Calculated properties

| crystal | case | theory | remark | EB(Pt 4f7/2) (EF = 0, calibrated to one experimental line) [eV] | Pt 4f7/2 binding energy shift relative to the substrate peak [eV] |
|---|---|---|---|---|---|
| bare Pt(111) | surface Pt atom (bonded to 9 Pt, and to N of the adsorbate; 0.2 Å above the adsorbate-free surface's top heavy atom) beside reacted SiMe3(NHSiMe3) (split into C5H16NSi2 (on Pt) and CH3 (on Pt)), coverage 0.94 per nm² | RPBE ΔSCF on r2SCAN+rVV10 geometries | its lab check passed, but had no case like this; other products may be lower | 71.19 | 0.13 |